Calculated properties

Compound	Symmetry	System	Functional	Remark	Result
AlN with dual cation substitution by Zn (16.7%) and Hf (16.7%) in the layered-hexagonal (h-BN-type) phase, layers held planar	-	+3% biaxial strain relative to the wurtzite phase's (0001) plane, one Al$_{32}$Zn$_8$Hf$_8$N$_{48}$ SQS cell	r²SCAN+rVV10	not checked against measurements	energy difference from the wurtzite film, E − E$_{film}$(wurtzite) 146.7 meV per formula unit
freestanding ZrO$_2$ membrane with ($\bar{1}$11) faces and 6 cation layers, derived from the monoclinic P21/c polymorph	-	bare, doped with 1 Al for Zr and 1 F for O per 44 Å² cell, dopants in the middle layers	LDA on r²SCAN+rVV10 geometries	not checked against measurements	ΔE$_{sol}$ per Al dopant, α-Al2O3 + HF → m-ZrO$_2$ + H$_2$O 0.433 eV per Al; absolute change on doping in the vacuum-level difference between the two faces 0.03 eV
β-Ga2O3	C2/m	Hf on Ga's site next to interstitial O, in its lowest form at each charge	DD-r²SCAN	not checked against measurements	(+/-) charge transition level above the VBM 3.12 eV; pressure coefficient of the (+1/-1) charge transition level with respect to the valence band edge 10 meV/GPa; d[E$_C$ − ε(+1/-1)]/dP 34 meV/GPa
wet-etch step in which HBr in water breaks the In-Sb bond of the InSb cluster model In(OH)$_2$(H$_2$O)-SbH$_2$	-	3 more waters included explicitly, 1 mol dm⁻³ etchant with its components already associated, metal first takes up the new ligand	PBE0-D3(BJ)/SMD//B3LYP-D4	this method missed its lab check; the change with temperature is unreliable; the metal has fewer neighbors than in many solids, so may react far more easily than its film; the metal may hold too few waters; ωB97M-V's barriers on metals are below measured ones	log₁₀(k$_{TST}$/s⁻¹) per bond (80 °C, [preassociated etchant] = 1 M) -6.3